Computed values

We ran MACE-MPA-0 (machine-learned potential) on Zn2HfSnO6 in P21/c (+1.5% biaxial strain in the (010) plane) and found that its mean atomic volume is 11.7 Å^3/atom.